Simulation summary

When a bilayer of GaSe-type Ga2SSe (S-Ga-Ga-Se from the bottom) on GaSe-type Ga2SSe (Se-Ga-Ga-S from the bottom) sliding from AbbA BccB to AbbA CaaC stacking (sites lettered from the bottom, anions in capitals) is calculated with HSE06-D3(BJ) on r2SCAN+rVV10 geometries (remark: not checked against measurements), the change in the electrostatic potential rise from the vacuum below to the vacuum above is -0.8 mV and the switchable 2D sheet polarization (half the size of the change in dipole per area normal to the plane) is 0.004 pC/m.
When a Zn atom (bonded to 4 O at 1.88 to 2.07 Å) in a-InZnO (In:Zn = 1:2) (defect-free, melt-quenched sample 4) is calculated with HSE06 on r2SCAN geometries (remark: such values missed their lab check; a learned potential made the glass), the ⁶⁷Zn NQCC (C_Q) is 31.0 MHz.
We ran r2SCAN ΔSCF on r2SCAN+rVV10 geometries on an O atom (bonded to C and Si, and to Cu of the surface) of intact adsorbed Si(OEt)4 on adsorbate-free Cu (111) facet (adsorption density 0.67 nm⁻²) (remark: not checked against measurements) and found that its core-level O 1s binding-energy shift (relative to O bonded to C and Si in gaseous Si(OEt)4, after adding the adsorbate-free surface's work function) is -0.01 eV, its initial-state part of the O 1s shift (relative to O bonded to C and Si in gaseous Si(OEt)4, after adding the adsorbate-free surface's work function) is 2.11 eV and its final-state (screening) part of the O 1s shift (relative to O bonded to C and Si in gaseous Si(OEt)4, after adding the adsorbate-free surface's work function) is -2.12 eV.
We ran DFT (r2SCAN) on O vacancy in the vicinity of the a-SiO2/a-HfO2 interface (0.6 Å into the amorphous HfO2 from interface 2, total charge +2, reaction: H in the O vacancy + H on a nearby anion → the vacancy + H2) (remark: one path at one site in one model; may include a change elsewhere in the stack; an end point may not be fully relaxed; the products have a lower arrangement; not checked against measurements) and found that its Ea,rev is 1.04 eV.
When a Mg monomer at a close-packed step on Nb(110) is calculated with transition-state theory on r2SCAN+rVV10 with PBEsol's prefactor (remark: this method missed its lab check on barriers; the program warned about an electronic state; the slab's magnetism may be an artefact; the prefactor is assumed, and may be tenfold off), the push-out rate per path for descending the step at 25 °C is 5.6e-06 s⁻¹, the push-out rate per path for descending the step at 100 °C is 0.018 s⁻¹, the push-out rate per path for descending the step at 250 °C is 180 s⁻¹ and the push-out rate per path for descending the step at 400 °C is 30000 s⁻¹.
We ran LAK on r2SCAN geometries on a Zn atom (bonded to 4 O; to 5 O without the defect; 2.27 Å from the defect) at an O vacancy (charge +2; the missing O was bonded to 1 In, 1 Ga and 2 Zn; nearest metals Ga at 2.2 Å, Zn at 2.2 Å, Zn at 2.3 Å, In at 2.5 Å and Zn at 2.9 Å) in amorphous In-Ga-Zn oxide (In:Ga:Zn = 1:3:6) (remark: such values missed their lab check; a learned potential made the glass) and found that its ⁶⁷Zn NQCC (C_Q) is 34.5 MHz.
We ran HSE06 ΔSCF on a Si atom (bonded to 3 O at 1.59 to 1.85 Å and 1 Ga at 2.51 Å; 1.8 Å from the defect's centre; 0.9 Å into the amorphous SiO2 from the interface) at an N vacancy (charge +1; 0.6 Å into the GaN from the interface) in a stack of SiO2 on (1-100)-oriented GaN (remark: atoms' shifts narrowly missed their lab check; one small model of the interface; atoms move off their sites; the frozen core made Si's shifts 12% too large in test molecules) and found that its core-level shift (CLS) of Si 2p from its mean binding energy inside the pristine (defect-free) amorphous SiO2 is 0.02 eV.
We ran LC-ωPBE-D3(BJ)/SMD//B3LYP-D4 on the aqueous cleavage of the B-O bond of B(OH)F-OSi(OH)3 (a cluster model of borosilicate glass) by H2PO4⁻ (3 further explicit waters, etchant at 1 mol/L, associative path) (remark: this method missed its lab check) and found that its free energy of activation ΔG_act (25 °C, max. rise from reactants or any prior minimum) is 46.7 kJ mol⁻¹ and its log10 of the Eyring rate constant per bond (s⁻¹) at 25 °C and 1 M etchant is 4.6.
We ran TASK on r2SCAN+rVV10 geometries on the short-circuited Rh/PbZr0.5Ti0.5O3/Rh heterostructure (tetragonal P4mm film, all layers (001)-oriented) (17 metal-cation planes, (Zr,Ti)O2-ended, ordered alloy, fcc Rh coherently strained to the film, abrupt and single-domain) (remark: the same calculation in r2SCAN+rVV10 missed its lab check; the electrode is strained by up to 6.0%; includes any change in the interface's bonding) and found that its ferroelectric modulation of the electron barrier height (polarisation away from minus towards the electrode) is 1.11 eV.
When an O atom (bonded to 4 In; 2.85 Å from the defect) at an O vacancy (charge 0; the missing O was bonded to 2 In and 1 Ga; nearest metals In at 1.6 Å, Ga at 1.7 Å, In at 2.6 Å, In at 3.3 Å and In at 3.6 Å) in amorphous In-Ga oxide (In:Ga = 2:1) is calculated with DFT (r2SCAN) (remark: such values missed their lab check; a learned potential made the glass), the ¹⁷O NMR quadrupolar coupling parameter C_Q is 2.83 MHz and the EFG tensor asymmetry is 0.45.
When a short-circuited TiN(111)/Al0.67Sc0.33N(0001)/TiN(111) capacitor with a wurtzite film and Ti-terminated electrodes (8 cation planes, ordered zigzag-chain alloy, strained rock-salt TiN (film lattice), abrupt monodomain, Pt replacing the metal of the top electrode's first plane, P toward the top interface) is calculated with TASK on r2SCAN+rVV10 geometries (remark: not checked against measurements; the electrode is strained by up to 5.6%; an electrode reconstructed), the electric field across the film thickness (negative when opposing the polarisation) is 10.5 MV/cm.
We ran DFT (r2SCAN) on interstitial Zn in Al7BN8 (Cm) (an ordered alloy) (remark: the spin is unsure; a lower state may be missing; the guest may have taken a host atom's site) and found that its number of unpaired electrons (q = 0) is 0.0.
When GeH4/Si(100)-(2×1) with NH2 and H on opposite ends of each dimer and every NH2 on the same side of the row (molecular adsorption, coverage 0.85 nm⁻²) is calculated with r2SCAN+rVV10, the min. nonbonded d(Ge···H), Ge in adsorbate, H in surface is 3.00 Å and the largest Δd(Ge-H) on adsorption is 0.005 Å.
We ran RPBE//rev-vdW-DF2 on the reaction AlH3(N(CH3)3)* → AlH2(N(CH3)3)* + H* on Al/Ir-terminated IrAl(110) precovered with 9.8 F per nm² (1.02 nm² cell) (remark: the layer has a lower arrangement that the search missed; the surface itself rearranges; counts from the reactant's rearranged layer; the top may be too high, as its layer is in a higher form than the reactant's; the search may have missed a lower arrangement of the layer; may include a further rebuilding of the surface; the clean surface's value is doubtful) and found that its change in transition-state energy from the clean surface, with both energies relative to the gas is -0.78 eV.
When a substrate-free HfO2 film with a thickness of 6 cation layers, cut parallel to the (100) plane of the polar Pca21 crystal (polarization axis c, 1×2 in-plane supercell, no surface passivation, 1 Hf replaced by Be plus 1 O vacancy per 51 Å², substitution in the cation layer nearest the surface) is calculated with one-shot HSE06 on r2SCAN+rVV10 orbitals and geometries (remark: not checked against measurements; the doped film is only metastable; the k-mesh can miss a band edge), the IP (surface near the dopants) is 8.27 eV, the VBM depth below the far-side vacuum level is 8.22 eV, the electron affinity χ on the dopant side is 2.95 eV, the EEA at the face opposite the dopant side is 2.90 eV and the calculated band gap (counting any surface states) is 5.3 eV.
We ran PBE0-D3(BJ)/SMD//B3LYP-D4 on Ti-O bond breaking by F⁻(aq) in TiO2 modeled as a Ti(OH)3-OTi(OH)3 cluster (4 additional explicit water molecules, 1 M etchant, pathway in which the metal first binds the incoming group) (remark: this method missed its lab check; includes the metal's uptake of water; the metal may hold too few waters; forms with a further bridge, which can be much lower, were left out) and found that its Gibbs free energy of association of the separated reactants into the reactant complex at 25 °C is -6.3 kJ mol⁻¹, its ΔG‡(TS1) vs. separated reactants (Ti–F formation, 25 °C) is 17.9 kJ mol⁻¹, its ΔG(INT) relative to isolated reactants (bond unbroken, new metal-bound group other than H₂O, T = 25 °C) is -6.4 kJ mol⁻¹, its ΔG of TS2 vs. separated reactants (Ti–O cleavage, 25 °C) is 35.8 kJ mol⁻¹ and its G(product complex) − G(separated reactants) at 25 °C is 19.8 kJ mol⁻¹.
When the etch step (*Ge)GeBr3 + Br(g) → *Ge• + GeBr4(g) (Br• breaking the last Ge-Ge back bond; once the site has reacted with 2 HBr) on germanium (100)-(2×1) with a single hydrogen on each dimer atom (surface unit cell of 1.28 nm²) is calculated with rev-vdW-DF2//r2SCAN+rVV10 (remark: not checked against measurements; a structure isn't fully relaxed; its electronic state is in doubt), the E_des of the gaseous product is 0.45 eV.
We ran HISS on a defect pair of In on the Zn site and a Zn monovacancy in wurtzite ZnO (P63mc, hexagonal) (overall spin moment 1 μB when the defect charge is 0, 0 μB when it is -1) (remark: from an extrapolated curve; such barriers missed their lab check, and real ones can be far lower) and found that its hole capture barrier Eb (classical, CCD, initial charge state q = -1) is 0.06 eV.
We ran B3LYP-D4/C-PCM on the intermediate in the aqueous cleavage of the Si-N bond of Si(OPO(OH)2)(OH)2-NHSiH3 (a cluster model of nitride in phosphoric acid) by water (helped by NH3) (3 further explicit waters, etchant at 1 mol/L, associative path; at this point: adduct) and found that its Si-N bond distance (bond to the leaving group) is 2.039 Å.
We ran rev-vdW-DF2 on the MoSSe/MoSSe bilayer (AbA BcB, bottom layer S-Mo-Se, top layer Se-Mo-S, both read upward) (ε_biaxial = +4%, registry given bottom first, anions in caps) (remark: not checked against measurements) and found that its change in electrostatic potential from the bottom vacuum to the top vacuum is -55.8 mV, its interlayer shear mode of rigid layers is 20.1 cm^-1, its wavenumber of the rigid-layer breathing mode is 32.9 cm^-1, its ΔEVB at K (two highest valence bands) is 64 meV and its ΔV (electrostatic potential averaged over atomic sites, top layer − bottom layer) is -53.8 mV.
When a ferroelectric Pca2_1 HfO2(001) film sandwiched between N-terminated TiN(111) electrodes under short-circuit conditions (t = 8 cation layers, B1 TiN strain-matched to the film, abrupt monodomain model, P = 0 for cubic fluorite, P pointing from the first layer to the last) is calculated with r2SCAN+rVV10 (remark: not checked against measurements; an electrode reconstructed), the out-of-plane polar cation–anion displacement in cation layer 2 is 0.39 Å, the out-of-plane polar cation–anion displacement in cation layer 3 is 0.36 Å, the out-of-plane polar cation–anion displacement in cation layer 4 is 0.36 Å, the out-of-plane polar cation–anion displacement in cation layer 5 is 0.37 Å, the out-of-plane polar cation–anion displacement in cation layer 6 is 0.38 Å and the out-of-plane polar cation–anion displacement in cation layer 7 is 0.39 Å.
We ran hybrid DFT (HSE06) on W at an interstitial site in sapphire (Al2O3) (overall spin moment 0 μB when the defect charge is 0, 1 μB when it is -1) (remark: a lower electronic state was found; one charge is never the lowest (negative U); one vibration describes it poorly; from an extrapolated curve; such values missed their lab check) and found that its Huang–Rhys factor on the q = -1 potential energy surface, starting from the q = 0 structure is 47.
We ran B3LYP-D4/C-PCM on the third intermediate in the aqueous cleavage of the Si-N bond of SiF3-NHSiH3 (a cluster model of silicon nitride) by acid hydrolysis with H3O⁺ (2 further explicit waters, etchant at 1 mol/L, associative path; at this point: adduct) and found that its Si-N bond distance (bond to the leaving group) is 1.904 Å.
We ran r2SCAN on r2SCAN+rVV10 geometries on a surface Al atom (bonded to 3 N, and to C of the adsorbate; level with the adsorbate-free surface's top heavy atom) beside reacted AlEt3 (split into C4H10Al (on Al and N) and C2H5 (on Al)) on clean AlN(10-10) (adsorption density 1.08 nm⁻²) (remark: other products may be lower) and found that its ground-state partial charge on Al from Bader analysis is 2.40 e and its final-state Bader charge of Al, including the core-hole charge is 2.62 e.